Computed values

1. PdIrV in P6<sub>3</sub>/mmc: PBEsol (remark: without LO-TO splitting) ω<sub>max</sub>(Γ) 274 cm^-1
2. ordered HfTe<sub>0.75</sub>Se<sub>0.25</sub> in C2: r2SCAN (remark: without LO-TO splitting) ω<sub>max</sub>(Γ) 208 cm^-1
3. ordered PtSe<sub>1.5</sub>Te<sub>0.5</sub> in P3m1: r²SCAN+D3(BJ) DOS within ~0.2 eV of E<sub>F</sub> 0.254 states/eV per atom
4. MoScN<sub>3</sub> in Ama2: HSE06 theoretical electronic band gap 1.70 eV